{"compound": "Hf5Si3 in contact with Si(110)", "method": "r²SCAN with HSE06 band edges", "n-type Schottky barrier [eV]": 0.448, "p-type Schottky barrier [eV]": 0.671}